Computed values

Task: estimate the RPBE//r²SCAN+rVV10 result for the reaction O-H* + AlMe2Cl → O-AlMeCl* + CH4 (first ligand exchange) on α-cristobalite SiO2(101) terminated by 4.9 non-geminal single silanol groups per nm² (1.63 nm² supercell) (remark: not checked against measurements).
Answer: reactant adsorption energy (negative if bound) -0.50 eV, overall reaction energy, from separated reactants to separated products -2.04 eV, energy of reaction from isolated reactants to adsorbed products, before any product desorbs -1.92 eV and energy of desorption of the gaseous product -0.12 eV

Q: What does rev-vdW-DF2//r²SCAN+rVV10 give for the reaction Si-H* + Ru(EtCp)(dmpd) → Si-Ru(EtCp)* + Hdmpd (ligand exchange on a hydrogen-ended surface; dmpd = 2,4-dimethylpentadienyl) on Si(100)-(2×1) with H-Si-Si-H surface dimers (1.18 nm² supercell) (remark: not checked against measurements)?
A: The reactant adsorption energy (negative if bound) is -0.57 eV, the overall reaction energy, from separated reactants to separated products is 0.92 eV, the best-site reaction energy including product desorption, from separated reactants to separated products (best of the sites found) is 0.85 eV, the energy of reaction from isolated reactants to adsorbed products, before any product desorbs is -0.57 eV and the energy of desorption of the gaseous product is 1.50 eV.